Simulation summary

[RPBE] Sb occupying Si sites at the (211) twin boundary of C11b MoSi2, 1 solute atom per 0.85 nm² (remark: not checked against measurements): ΔW_sep per solute atom (Rice-Wang), solute at the most stable site of either fracture surface, negative for embrittlement = -1.83 eV